Computed values

When the Ca-vacancy pair (Ca_Al–Vac_N) in aluminum nitride (total spin moment of 1 μB in the +1 charge state and 0 μB in the 0 charge state) is calculated with r2SCAN meta-GGA, the generalised configuration coordinate offset ΔQ between the +1 and 0 charge states is 3.37 amu^½ Å and the largest atomic displacement between the +1 and 0 charge states is 0.52 Å.